TiNb$_4$Si$_3$ in I4/mcm
functional: PBE
density: 6.59 g/cm³
energy above competing phases: 22 meV/atom
cohesive energy: 6.55 eV/atom
states at Fermi level: 0.66 per eV per atom

Cd$_3$Fe(SO$_4$)$_4$ in Pm
functional: r²SCAN
density: 4.47 g/cm³
cohesive energy: 4.22 eV/atom

SbSiI$_7$ in P6$_3$
functional: r2SCAN+rVV10
density: 4.46 g/cm³
energy above competing phases: 22 meV/atom
cohesive energy: 2.34 eV/atom

TiVH4 in I41/amd
functional: r²SCAN
density: 4.19 g/cm³
energy above competing phases: 13 meV/atom
cohesive energy: 3.52 eV/atom
states at Fermi level: 0.42 per eV per atom

NaZnAs in P63/mmc
functional: r2SCAN+rVV10
density: 4.26 g/cm³
energy above competing phases: 10 meV/atom
cohesive energy: 2.48 eV/atom

Li$_2$PdSb in F$\bar{4}$3m
functional: r²SCAN
density: 6.30 g/cm³
energy above competing phases: -18 meV/atom
cohesive energy: 3.15 eV/atom
states at Fermi level: 0.31 per eV per atom

wurtz-stannite Cu$_2$MnSiSe$_4$
functional: r2SCAN+rVV10
density: 5.11 g/cm³
energy above competing phases: 7 meV/atom
cohesive energy: 3.91 eV/atom

KMnAs in P4/nmm
functional: r²SCAN
density: 3.77 g/cm³
energy above competing phases: -154 meV/atom
cohesive energy: 3.01 eV/atom

CsAg$_2$F$_6$ in I422
functional: r²SCAN
density: 4.78 g/cm³
energy above competing phases: 39 meV/atom
cohesive energy: 2.99 eV/atom
states at Fermi level: 0.19 per eV per atom

cubic cuprous sulfide, no spin
functional: r²SCAN
density: 6.26 g/cm³
cohesive energy: 3.71 eV/atom
states at Fermi level: 0.01 per eV per atom
observed: Cu2S (phase not stated): cohesive energy = 3.55 eV per atom (heats of formation); Cu2S (β, cubic CaF2 type, Fm-3m): density = 5.6 g/cm³

Li3Fe2O5 in C2/m
functional: r2SCAN+U
density: 4.02 g/cm³
energy above competing phases: 25 meV/atom

Na$_2$TcF$_6$ in P4$_2$/mnm
functional: r²SCAN
density: 3.41 g/cm³
cohesive energy: 4.32 eV/atom